DFT results

* β-ZrF$_{4}$($\bar{1}$11) slab, reaction Zr* + F* + HCOOH(g) → Zr(HCOO)* + HF(g) at a top Zr atom (originally bonded to 6 F), 1.80 nm² cell: HSE06-D3(BJ)//r²SCAN+rVV10 (remark: not checked against measurements) energy of reaction for ligand uptake 0.13 eV
* surface-fluorinated α-Al$_{2}$O$_{3}$(0001), 15.3 F nm⁻², reaction Al(OCH3)* + F* + Si(CH3)3(OCH3)(g) → Al(OCH3)2* + SiF(CH3)3(g) at a top Al atom (originally bonded to 3 O and 3 F), 1.37 nm² cell: RPBE//r²SCAN+rVV10 (remark: not checked against measurements; a state may be metastable) energy of reaction for ligand uptake 0.11 eV